Calculated properties

1. fluorinated monoclinic HfO₂(1̄11) surface (18.3 F/nm²), W atom (bonded to 6 F) of intact adsorbed WF6, adsorption density 0.76 nm⁻²: r²SCAN ΔSCF on r²SCAN+rVV10 geometries (remark: not checked against measurements; the surface is metastable, as it has a lower form; a bond of the surface opens; less sure for a transition metal in a compound) initial-state part of the W 4f7/2 shift (relative to W bonded to 6 F in gaseous WF6) 1.05 eV